We ran GGA-PBE on Sn at the P position (SnP) in Br₂KPTi (space group P6̄m2, no. 187) (1 in every 7 substituted) and found that its density of states within about 0.4 eV of the Fermi level is 0.208 states/eV per atom.
We ran r²SCAN on Co₃Cu₃Ni₄ (space group P3m1, no. 156) and found that its density of states within about 0.4 eV of the Fermi level is 0.785 states/eV per atom, its spin polarisation near the Fermi level is -60.02 % and its largest spin moment on one atom is 2.002 μB.
We ran GGA-PBEsol on O at the N position (ON) in MoN₂Zr (space group P6̄m2, no. 187) (1 in every 18 substituted) and found that its density of states within about 0.4 eV of the Fermi level is 0.529 states/eV per atom.
We ran r²SCAN+rVV10 on MoReS₄ (space group C2/m, no. 12) and found that its density of states within about 0.4 eV of the Fermi level is 0.425 states/eV per atom.
We ran GGA-PBEsol on B substituting for O in spinel LiTi2O4 (space group Fd-3m) (6.25% B) and found that its density of states within about 0.4 eV of the Fermi level is 0.178 states/eV per atom.
We ran GGA-PBEsol on Sb at the Ge position (SbGe) in GeSiW (space group I4mm, no. 107) (20% Sb doping) and found that its density of states within about 0.4 eV of the Fermi level is 0.222 states/eV per atom.
When Cu substituting for Ni in NiO (space group Fm-3m) (12.5% Cu) is calculated with GGA-PBE (remark: not the ground state; doubtful), the density of states within about 0.4 eV of the Fermi level is 0.541 states/eV per atom, the spin polarisation near the Fermi level is 4.58 % and the largest spin moment on one atom is 1.481 μB.
When neutral antisite Pb on the Rh sublattice (PbRh) in Pb₂Rh (space group I4/mcm, no. 140) (simulation box of 24 atoms) is calculated with GGA-PBE, the density of states within about 0.4 eV of the Fermi level is 0.578 states/eV per atom.